Calculated properties

| compound | symmetry | case | method | remark | magnetic moment per atom [μB/atom] |
|---|---|---|---|---|---|
| AgCo | No. 65 | - | DFT (PBEsol) | - | 0.9 |
| Ru2CoNi | P4/mmm | on the lattice of Fe2CoNi | rSCAN | - | 0.6 |
| Ni8CoFe2Mn | No. 25 | - | DFT (PBEsol) | - | 1.3 |
| Ruddlesden–Popper FeSr2O3F | - | +0.5% biaxial strain in the (001) plane | DFT (PBE) | - | 0.6 |
| VTaCN | No. 25 | - | DFT (PBEsol) | - | 0.0 |
| MnCdTe2 | No. 123 | - | PBE+SOC | not the ground state | 1.2 |
| MgMn6Sn6 | P6/mmm | spins ferromagnetic | revPBE | - | 1.1 |
| Co5Pd3 | P-6m2 | +0.5% uniaxial strain along [0001] | DFT (PBE) | - | 1.2 |